Simulation summary

We ran DFT (PBEsol) on a neutral Sn vacancy defect (Vac(Sn)) (11-fold site) in Ca₂Au₃Sn₂ (C2/m) (42-site supercell, all Δμ = 0 relative to the elemental phases) and found that its formation energy is 2.40 eV.

We ran MS1 on a neutral O vacancy defect (Vac(O)) (5-fold site) in Ba₆HfO₈ (Fm3̄m) (30-site supercell, all Δμ = 0 relative to the elemental phases) (remark: doubtful: it includes the strain energy of another functional's geometry) and found that its formation energy is 5.76 eV.

When a neutral Pd-on-Pt antisite defect (Pd(Pt)) in Mg₂PtPd (Cmmm) (32-site supercell, all Δμ = 0 relative to the elemental phases) is calculated with r2SCAN+SOC (remark: doubtful: it includes the strain energy of another functional's geometry), the formation energy is 0.32 eV.

We ran hybrid DFT (HSE06) on a neutral Ta-on-vanadium antisite defect (Ta(V)) in TaNb₄VC₃ (P3m1) (36-site supercell, all Δμ = 0 relative to the elemental phases) (remark: doubtful: it includes the strain energy of another functional's geometry) and found that its formation energy is -0.54 eV.

We ran PET-OMat-S (machine-learned potential) on a neutral N vacancy defect (Vac(N)) (site 1 of 3) in Ti₈N₄O (P4̄m2) (26-site supercell, all Δμ = 0 relative to the elemental phases) and found that its formation energy is 3.56 eV.

When a neutral Al vacancy in LaAlTa2O8 (Cm) (48-atom cell, from the pure elements) is calculated with SCAN+rVV10 (remark: doubtful: it includes the strain energy of another functional's geometry), the formation energy is 10.02 eV.

We ran DFT (PBEsol) on a neutral Be-on-Al antisite in Be4CoAl (F-43m) (48-atom cell, from the pure elements) and found that its formation energy is 0.96 eV.

When a neutral Pd vacancy defect (Vac(Pd)) (site 2 of 2) in Pd₃Au₁₂In (P4/mmm) (32-site supercell, all Δμ = 0 relative to the elemental phases) is calculated with r2SCAN+SOC (remark: doubtful: it includes the strain energy of another functional's geometry), the formation energy is 0.80 eV.

When the neutral Ga self-interstitial (Gaᵢ) in Ba₂AgGa₄Ge₃ (P4̄m2) (30-site supercell, all Δμ = 0 relative to the elemental phases) is calculated with MACE-MPA-0 (machine-learned potential), the formation energy is 1.17 eV.

We ran optPBE-vdW on a neutral Cd-on-Zn antisite defect (Cd(Zn)) (site 5 of 5) in ordered Mg₀.₁₂₅Cd₀.₂₅Zn₀.₆₂₅O (Pm) (32-site supercell, all Δμ = 0 relative to the elemental phases) (remark: doubtful: it includes the strain energy of another functional's geometry) and found that its formation energy is 1.35 eV.

We ran r2SCAN+rVV10 on a neutral F vacancy defect (Vac(F)) (site 1 of 2) in Li₂PbF₆ (lithium hexafluoroplumbate(IV)) (R3) (36-site supercell, all Δμ = 0 relative to the elemental phases) (remark: doubtful: it includes the strain energy of another functional's geometry) and found that its formation energy is 3.34 eV.

When a neutral S vacancy defect (Vac(S)) in Hg₂SO₄ (dimercury sulfate) (P2/c) (28-site supercell, all Δμ = 0 relative to the elemental phases) is calculated with PBEsol+D3 (remark: doubtful: it includes the strain energy of another functional's geometry), the formation energy is 8.29 eV.